Computed values

crystal & system & method & result \\
\hline
first transition state in the wet etching of SiGe by F⁻(aq), modeled as Si-Ge bond breaking in the SiH(OH)2-GeH3 cluster & 3 further explicit waters, etchant at 1 mol/L, associative path; at this point: Si-F forms & ωB97M-V/SMD//B3LYP-D4 & Wiberg bond order between the central Si and the leaving Ge 0.91; intrinsic atomic orbital (IAO) charge on the Si center 1.28 e; IAO charge on the leaving Ge 0.15 e; Si-F Wiberg bond order (forming bond) 0.16 \\
second transition state in the aqueous oxidation of the Si-Ge bond of SiH(SiH3)2-GeH3 (a cluster model of SiGe) by HO2⁻ & 3 further explicit waters, etchant at 1 mol/L, multistep oxidation; at this point: Ge-O forms, Si-Ge breaks, O-O breaks and H transfer & ωB97M-V/SMD//B3LYP-D4 & Wiberg bond order between the central Si and the leaving Ge 0.59; intrinsic atomic orbital (IAO) charge on the Si center 0.44 e; IAO charge on the leaving Ge 0.05 e \\